DFT results

* SrPdCu (101) (Imma): r2SCAN meta-GGA vacuum work function 2.54 eV
* NbMo4Si3 (411) (I4/mcm): r2SCAN meta-GGA vacuum work function 4.25 eV
* ZnZr4N3 (10-12) (P6_3/mmc): r2SCAN meta-GGA vacuum work function 3.02 eV
* PbPtTe (201) (P2_13): r2SCAN meta-GGA vacuum work function 4.45 eV
* KPt5 (P6/mmm), (11-20) surface: r2SCAN meta-GGA vacuum work function 4.33 eV
* Sc2GeSe (001) (I4_1/amd): r²SCAN+rVV10 vacuum work function 4.17 eV
* Y5Si4 (001) (Cmce): r2SCAN meta-GGA vacuum work function 2.73 eV
* TiVP (Pnma), (210) surface: r2SCAN meta-GGA vacuum work function 4.20 eV
* ScPt5Ge (001) (P4/mmm): r2SCAN meta-GGA vacuum work function 5.11 eV
* Th5As4Se (011) (Immm): r²SCAN+rVV10 vacuum work function 3.30 eV
* Mn2CoAl (210) (F-43m): r2SCAN meta-GGA vacuum work function 4.19 eV
* PdAuIn2 (10-10) (P-3m1): RPBE vacuum work function 3.75 eV